Computed values

We ran r²SCAN on La3Ni4Si4 in I4mm and found that its density is 6.28 g/cm³, its energy above competing phases is 65 meV/atom, its cohesive energy is 5.17 eV/atom and its states at Fermi level is 0.55 per eV per atom.
When MgCN₂ in R-3m, rhombohedral is calculated with r²SCAN, the density is 2.46 g/cm³, the energy above competing phases is -317 meV/atom and the cohesive energy is 5.48 eV/atom.
We ran r²SCAN on PbK₂P₄O₁₂ in I-4, tetragonal and found that its density is 3.53 g/cm³, its energy above competing phases is -10 meV/atom and its cohesive energy is 5.08 eV/atom. Experiment gives it a density of 3.524 g/cm³ (tetragonal, X-ray diffraction).
We ran r²SCAN on Co5Ir3P4 in P-42m and found that its density is 11.06 g/cm³, its energy above competing phases is 48 meV/atom, its cohesive energy is 5.30 eV/atom and its states at Fermi level is 0.37 per eV per atom.
We ran r²SCAN on LaSrKF₆ in Imm2, orthorhombic and found that its density is 4.17 g/cm³, its energy above competing phases is 19 meV/atom and its cohesive energy is 5.39 eV/atom.
When Rh₁₁Nb in P-62m, hexagonal is calculated with GGA-PBE, the density is 11.82 g/cm³, the cohesive energy is 5.97 eV/atom and the states at Fermi level is 1.42 per eV per atom.
When InHgAs₂ in I-42d, tetragonal is calculated with GGA-PBE, the density is 6.57 g/cm³, the energy above competing phases is 171 meV/atom, the cohesive energy is 2.06 eV/atom and the states at Fermi level is 0.66 per eV per atom.
When MgGaAlO4 in P4122 is calculated with r²SCAN, the density is 4.55 g/cm³, the energy above competing phases is -16 meV/atom and the cohesive energy is 5.63 eV/atom.
When BaTlOBr in P2₁/m, monoclinic is calculated with rev-vdW-DF2, the density is 6.54 g/cm³.
When VAlSr₂O₆ in Fm-3m, cubic is calculated with r2SCAN+rVV10, the density is 5.35 g/cm³, the energy above competing phases is 46 meV/atom and the cohesive energy is 6.16 eV/atom.
When CaScO₄B in Pnma, orthorhombic is calculated with r²SCAN, the density is 3.29 g/cm³, the energy above competing phases is -12 meV/atom and the cohesive energy is 6.74 eV/atom.
When AlCuSeS in Pmc2₁, orthorhombic is calculated with r2SCAN+rVV10, the density is 4.26 g/cm³, the energy above competing phases is 26 meV/atom and the cohesive energy is 4.24 eV/atom.